First-principles data

We ran r2SCAN on B₄Ca₂Ir₂Rh₃ [Fmmm, orthorhombic] and found that its bare intraband plasma frequency ħω_p is 3.51 eV, its lowest of the three principal unscreened plasma energies is 3.22 eV, its lowest plasmon frequency is 17.38 eV, its fraction of incident sunlight absorbed by an opaque specimen is 50 %, its daylight transmission at 10 nm thickness is 26 % and its hyperbolic window width is 0.00 eV. When ErNiP [P63/mmc] is calculated with r2SCAN, the bare intraband plasma frequency ħω_p is 3.70 eV, the lowest of the three principal unscreened plasma energies is 3.30 eV, the lowest plasmon frequency is 17.79 eV, the LSPR quality factor −ε′/ε″ (λ = 633 nm) is 0.11, the fraction of incident sunlight absorbed by an opaque specimen is 54 % and the daylight transmission at 10 nm thickness is 41 %. When LaNi4Ge2 [I4/mcm] is calculated with r2SCAN, the bare intraband plasma frequency ħω_p is 3.40 eV, the lowest of the three principal unscreened plasma energies is 3.01 eV, the lowest plasmon frequency is 14.82 eV, the LSPR quality factor −ε′/ε″ (λ = 633 nm) is 0.06, the fraction of incident sunlight absorbed by an opaque specimen is 46 % and the daylight transmission at 10 nm thickness is 32 %. When GaPd₂Ta [P4/mmm, tetragonal] is calculated with r2SCAN, the bare intraband plasma frequency ħω_p is 6.12 eV, the lowest of the three principal unscreened plasma energies is 5.64 eV, the lowest plasmon frequency is 12.55 eV, the LSPR quality factor −ε′/ε″ (λ = 633 nm) is 0.39, the fraction of incident sunlight absorbed by an opaque specimen is 37 % and the daylight transmission at 10 nm thickness is 35 %. We ran r2SCAN on Ca2Ir2Sn2B [C2/m] and found that its bare intraband plasma frequency ħω_p is 3.29 eV, its lowest of the three principal unscreened plasma energies is 1.83 eV, its lowest plasmon frequency is 14.57 eV, its fraction of incident sunlight absorbed by an opaque specimen is 52 %, its daylight transmission at 10 nm thickness is 34 % and its hyperbolic window width is 0.06 eV. When MgPd₉Zr₂ [P4/mmm, tetragonal] is calculated with r2SCAN, the bare intraband plasma frequency ħω_p is 3.76 eV, the lowest of the three principal unscreened plasma energies is 2.73 eV, the lowest plasmon frequency is 9.08 eV, the fraction of incident sunlight absorbed by an opaque specimen is 44 %, the daylight transmission at 10 nm thickness is 10 % and the hyperbolic window width is 0.00 eV. When WC-type molybdenum monophosphide is calculated with r2SCAN, the bare intraband plasma frequency ħω_p is 5.51 eV, the lowest of the three principal unscreened plasma energies is 5.20 eV, the lowest plasmon frequency is 1.22 eV, the interband absorption onset energy is 1.13 eV, the transparency bandwidth above the plasmon resonance is 0.00 eV and the fraction of incident sunlight absorbed by an opaque specimen is 50 %. We ran r2SCAN on Sm4MgRh [F-43m] and found that its bare intraband plasma frequency ħω_p is 1.59 eV, its lowest plasmon frequency is 11.91 eV, its LSPR quality factor −ε′/ε″ (λ = 633 nm) is 0.02, its fraction of incident sunlight absorbed by an opaque specimen is 40 %, its daylight transmission at 10 nm thickness is 22 % and its mean imaginary dielectric constant ε₂ due to interband transitions at wavelengths of 800 to 2500 nm is 46. When Mg₇Y [Fm3̄m, cubic] is calculated with r2SCAN, the bare intraband plasma frequency ħω_p is 5.57 eV, the lowest plasmon frequency is 11.07 eV, the LSPR quality factor −ε′/ε″ (λ = 633 nm) is 0.85, the fraction of incident sunlight absorbed by an opaque specimen is 25 %, the daylight transmission at 10 nm thickness is 29 % and the mean imaginary dielectric constant ε₂ due to interband transitions at wavelengths of 800 to 2500 nm is 38. We ran r2SCAN on Sc2HfIr2 [P-3m1] and found that its bare intraband plasma frequency ħω_p is 4.41 eV, its lowest of the three principal unscreened plasma energies is 4.29 eV, its lowest plasmon frequency is 12.85 eV, its fraction of incident sunlight absorbed by an opaque specimen is 50 %, its daylight transmission at 10 nm thickness is 19 % and its hyperbolic window width is 0.00 eV. We ran r2SCAN on V4FeRh [P4/mmm] and found that its bare intraband plasma frequency ħω_p is 3.47 eV, its lowest of the three principal unscreened plasma energies is 2.90 eV, its lowest plasmon frequency is 12.17 eV, its fraction of incident sunlight absorbed by an opaque specimen is 36 %, its daylight transmission at 10 nm thickness is 14 % and its hyperbolic window width is 0.00 eV. We ran r2SCAN on La₂PdSi [P2₁/m, monoclinic] and found that its bare intraband plasma frequency ħω_p is 2.07 eV, its lowest of the three principal unscreened plasma energies is 1.89 eV, its lowest plasmon frequency is 12.47 eV, its fraction of incident sunlight absorbed by an opaque specimen is 49 %, its daylight transmission at 10 nm thickness is 29 % and its hyperbolic window width is 0.00 eV.